HgMg3O4 (No. 65)
functional: SCAN
volume per atom: 11 A^3/atom